Relaxed structures from a DFT study of the aqueous oxidation of the Si-B bond of SiH2(OH)-BH3⁻ (a cluster model of boron-doped silicon) by H2O2 with NH3; 3 further explicit waters, its parts already together

They can include metastable forms and fragments. Learned potentials proposed many of the starting structures.

The reactants' complex (1 B, 17 H, 1 N, 6 O and 1 Si atoms, charge -1, singlet), relaxed in B3LYP-D4 in a continuum of water:
26
pbc="F F F"
O -0.131 -0.324 -1.582
Si -0.81 -1.802 -1.059
B 0.003 -2.619 0.569
O -0.384 1.865 0.885
O -0.658 2.031 -0.523
N -2.384 0.352 1.701
O 1.832 2.928 -1.423
O 2.547 0.211 -1.219
O 1.689 0.084 1.418
H -0.507 1.112 -0.907
H -0.78 -2.691 -2.277
H -2.261 -1.425 -0.963
H -0.181 -1.893 1.555
H 1.213 -2.79 0.384
H -0.552 -3.708 0.761
H -1.983 -0.573 1.882
H 0.855 -0.253 -1.529
H -1.199 1.316 1.221
H -2.858 0.65 2.557
H -3.105 0.226 0.987
H 0.91 2.728 -1.139
H 1.745 3.293 -2.316
H 2.393 0.12 -0.248
H 2.419 1.173 -1.379
H 1.199 -0.763 1.407
H 0.987 0.754 1.237

The products' complex (1 B, 17 H, 1 N, 6 O and 1 Si atoms, charge -1, singlet), relaxed in B3LYP-D4 in a continuum of water:
26
pbc="F F F"
O -0.943 0.834 -1.683
Si -2.215 0.684 -0.603
B 1.817 2.229 0.657
O -1.955 -0.401 0.544
O -0.444 0.295 2.589
N 1.652 0.906 -0.22
O 1.425 -1.535 1.605
O -0.551 -2.469 -0.141
O -0.113 -1.583 -2.677
H -0.679 0.001 -2.149
H -3.433 0.355 -1.407
H -2.365 2.071 -0.076
H 2.811 2.102 1.373
H 0.801 2.37 1.344
H 1.938 3.188 -0.106
H -1.048 0.056 1.816
H 0.022 1.094 2.283
H 1.629 0.053 0.36
H 2.425 0.79 -0.881
H 0.781 0.917 -0.774
H 0.815 -2.001 0.992
H 0.822 -0.925 2.092
H -1.157 -1.697 0.141
H -1.046 -3.282 0.039
H -0.269 -2.044 -1.813
H -0.717 -2.007 -3.305

An intermediate (1 B, 17 H, 1 N, 6 O and 1 Si atoms, charge -1, singlet), relaxed in B3LYP-D4 in a continuum of water:
26
pbc="F F F"
O 1.618 1.445 -1.47
Si 1.595 -0.128 -0.516
B 0.435 -1.223 -1.761
O 2.279 -1.28 2.074
O 1.633 -1.673 0.821
N -0.822 -2.108 1.681
O -0.23 3.203 -0.86
O -2.328 -0.486 -0.078
O -2.019 2.089 0.844
H 1.598 1.282 -2.425
H 1.156 0.653 0.701
H 3.095 -0.252 -0.507
H -0.577 -0.559 -2.045
H 1.073 -1.368 -2.817
H 0.101 -2.331 -1.326
H 2.018 -0.34 2.152
H -1.088 -3.093 1.596
H -1.466 -1.522 1.101
H 0.195 -1.962 1.32
H -0.896 -1.831 2.664
H 0.243 3.95 -0.462
H 0.488 2.532 -1.099
H -2.237 0.446 0.24
H -1.666 -0.568 -0.797
H -1.365 2.524 0.232
H -2.836 2.598 0.739
